1. CdF2·2H2O in C2221, (001) surface: r2SCAN+rVV10 surface energy per unit area 0.51 J/m^2
2. NdIr2Si2 in P4/nmm, (001) surface: r²SCAN surface energy per unit area 1.72 J/m^2
3. HgCd3Te4 in Amm2, (010) surface: r2SCAN+rVV10 (remark: perhaps lowered by a distortion) surface energy per unit area 0.61 J/m^2
4. CaBe2Ge2-type TbIr₂Si₂(101): r²SCAN surface energy per unit area 1.91 J/m^2
5. Sr₂PbSnTe₄(01-18) in R-3m: r²SCAN surface energy per unit area 0.25 J/m^2
6. Hf₂TiO₆(12-1) in P2₁/c: r²SCAN surface energy per unit area 1.44 J/m^2
7. cubic hafnium molybdate(100) in P2₁3: r²SCAN surface energy per unit area 0.59 J/m^2
8. ordered GaSb₀.₅As₀.₅(102) in I-42d: r2SCAN+rVV10 surface energy per unit area 0.75 J/m^2
9. Hf6Ge11 in P1, (110) surface: r²SCAN surface energy per unit area 1.33 J/m^2
10. BaMn₂Bi₂(001) in I4/mmm: r2SCAN+rVV10 (remark: may be polar) surface energy per unit area 1.04 J/m^2
11. Th₃Tl₅(111) in Cmcm: r2SCAN+rVV10 surface energy per unit area 1.08 J/m^2
12. rutile titanium(IV) oxide(100) in P4₂/mnm: r²SCAN surface energy per unit area 0.92 J/m^2; vs expt.: TiO2 (rutile, P42/mnm): mean surface energy = 2.2 J/m² (calorimetry)
13. ZnAl₄(01-18) in R-3m: r²SCAN surface energy per unit area 0.94 J/m^2
14. Er₄Mg₃Si₂(110) in Cmmm: r²SCAN surface energy per unit area 1.05 J/m^2
15. CsZnScS₃(010) in Cmcm: r2SCAN+rVV10 surface energy per unit area 0.39 J/m^2
16. NiP3 in Im-3, (100) surface, no spin: r²SCAN surface energy per unit area 0.88 J/m^2
17. Ga₂GeTe₂(0001) in P-3m1: r2SCAN+rVV10 surface energy per unit area 0.13 J/m^2
18. chalcostibite copper antimony disulphide(010): r2SCAN+D4 surface energy per unit area 0.42 J/m^2
19. Zr3AlGe2Si3 in Cmcm, (021) surface: r²SCAN surface energy per unit area 1.49 J/m^2
20. NiAg₆Al₂(001) in I4/mmm, non-spin-polarized: r²SCAN surface energy per unit area 0.95 J/m^2
21. HgAu₂O(CO₃) in P1, (101) surface plane: r2SCAN+rVV10 (remark: may be polar) surface energy per unit area 0.48 J/m^2
22. Ta₂MoN₃(21-30) in P-62m: r²SCAN surface energy per unit area 2.49 J/m^2
23. CeThO4 in P-3m1, (0001) surface: r2SCAN+rVV10 surface energy per unit area 0.57 J/m^2
24. full-Heusler Ni₂NbSn(221), non-spin-polarized: r²SCAN surface energy per unit area 1.65 J/m^2
25. PbTi₂O₆(110) in C2/m: r²SCAN surface energy per unit area 0.88 J/m^2
26. Mn₇Fe₅Ge₆(100) in Amm2: r²SCAN surface energy per unit area 1.46 J/m^2
27. LiScZr₁₁O₂₃(10-1) in P1: r²SCAN (remark: may be polar) surface energy per unit area 1.33 J/m^2
28. ordered In₀.₅Al₁.₅O₃(120) in Pna2₁: r²SCAN surface energy per unit area 1.69 J/m^2
29. FeAl₂Si(11-20) in P6₃/mmc, non-spin-polarized: r²SCAN surface energy per unit area 1.48 J/m^2
30. HfGe2 in Cmcm, (021) surface: r²SCAN surface energy per unit area 1.05 J/m^2
31. GeSiB6 in Imma, (110) surface: r²SCAN surface energy per unit area 2.19 J/m^2
32. GdSi₆₂P(10-10) in R3m: r²SCAN (remark: may be polar) surface energy per unit area 1.36 J/m^2